Mg14AlCrO16 in Pmmm by r2SCAN+U => hole effective mass along the a axis 5.9 mₑ, hole effective mass along the b axis 7.4 mₑ, effective mass of holes in the c direction 34 mₑ
NH4ZnBP2O8 in P-1 by r²SCAN => hole effective mass at 22° from [11−1] 10 mₑ, hole effective mass at 21° from [1−11] 12 mₑ, hole effective mass at 23° from the b axis 19 mₑ
PdAu2F6 in P-1 by r2SCAN+rVV10 => hole effective mass at 5° from [110] 3.9 mₑ, hole effective mass at 11° from [10−1] 9.6 mₑ, hole effective mass at 21° from [1−11] 22 mₑ
Cs2P2Se6 in Immm by r2SCAN+rVV10 => hole effective mass along the a axis 0.52 mₑ, effective mass of holes in the c direction 1.1 mₑ, hole effective mass along the b axis 8.1 mₑ
CsTlSbF5 in Cmcm by r²SCAN => effective mass of holes in the c direction 5.1 mₑ, hole effective mass along the a axis 8.1 mₑ, hole effective mass along the b axis 22 mₑ
C17H11NdO11 in P-1 by r2SCAN+rVV10 => hole effective mass at 9° from [01−1] 4.5 mₑ, hole effective mass at 21° from the b axis 17 mₑ, valence-band hole effective mass at an angle of 4° to the reciprocal axis a* 39 mₑ
Mn2HfGe4O12 in P4/nbm by r2SCAN+U => ab-plane hole mass 16 mₑ, effective mass of holes in the c direction 12 mₑ
Ba2YGaS5 in P-1 by r2SCAN+rVV10 => m* of holes at 7° from the normal to (001) 0.44 mₑ, hole effective mass m_h* at 20° from the b* axis 2.5 mₑ, hole effective mass at 9° from the a axis 2.9 mₑ
K3TlCr2O8 in P-3m1 by r²SCAN => ab-plane hole mass 3.1 mₑ, effective mass of holes in the c direction 31 mₑ
FeVO4·H2O in P-1 by r2SCAN+U => hole effective mass at 8 degrees from the crystallographic c direction 2.8 mₑ, hole effective mass at 3° from the b axis 9.1 mₑ, valence-band hole effective mass at an angle of 2° to the reciprocal axis a* 47 mₑ
Cs2SrBr3Cl in Immm by r2SCAN+rVV10 => hole effective mass along the b axis 4.4 mₑ, effective mass of holes in the c direction 4.6 mₑ, hole effective mass along the a axis 10 mₑ
Cs4K2BiP in P-6m2 by r2SCAN+rVV10 => ab-plane hole mass 2.4 mₑ, effective mass of holes in the c direction 2.3 mₑ